Formula & Symmetry & Case & Functional & Average volume per atom [Å³/atom] \\
\hline
pyrochlore gadolinium stannate & - & - & PBEsol & 13.0 \\
orthorhombic GaAl3P2As2 & No. 38 & - & SevenNet-l3i5 (machine-learned potential) & 22.0 \\
orthorhombic TaNbNi2Si2 & No. 31 & external pressure of 12 GPa & PBEsol & 12.6 \\
orthorhombic magnesium orthostannate & No. 36 & - & r2SCAN & 10.6 \\